| formula | symmetry | system | method | calculated band gap [eV] |
|---|---|---|---|---|
| orthorhombic Ag5Ge | Amm2, No. 38 | with the lattice vectors of Ag5Si | vdW-DF | 0.00 |
| trigonal Al4Co3Cu | P3m1, No. 156 | - | AM05+SOC | 0.00 |
| rhombohedral AgCs3K2Sb2 | R-3m, No. 166 | ε_biax = -3.6% in the (10-10) plane, all other strains zero | DFT (PBEsol) | 1.34 |
| monoclinic Cd6S2SeTe3 | Cm, No. 8 | - | evGW0@r2SCAN | 1.29 |
| SnGe5SeTe5 | Cm | -1.5% uniaxial strain along [001] | HSE06 hybrid DFT | 0.56 |
| trigonal C4Hf2SiTi | P3m1, No. 156 | ordered, space group P3m1, 30% unlike pairs | DSH | 1.17 |
| tetragonal ordered PbTe0.5S0.5 | P4/mmm, No. 123 | with the lattice vectors of In2TeS | r2SCAN meta-GGA | 0.00 |
| triclinic C8H10N14O4 | P-1, No. 2 | +2% isotropic strain within the (001) plane | OFR2 | 2.18 |
| trigonal BaO6SbTa | P312, No. 149 | - | DFT-LDA | 2.65 |
| tetragonal CO2 | P42/mnm, No. 136 | at p = 4 GPa | HSE06 hybrid DFT | 8.41 |
| orthorhombic Cu2HfPdSc2Zn3 | Amm2, No. 38 | -1.5% isotropic strain within the (001) plane | r2SCAN meta-GGA | 0.00 |
| monoclinic MgPbSe6Sn4 | C2/m, No. 12 | - | HSE06 hybrid DFT | 0.57 |
| tetragonal ordered Ni3Sn0.25Si0.75 | P4/mmm, No. 123 | - | DFT-LDA | 0.00 |
| Ba5Mg | Cmmm | - | HISS | 0.00 |
| tetragonal Au2CdSe4Si | I-42m, No. 121 | with the lattice vectors of Ag2CdSiSe4 | WC | 0.00 |
| LiAgCrO4 | I-4 | - | PBEsol+DMFT | 0.92 |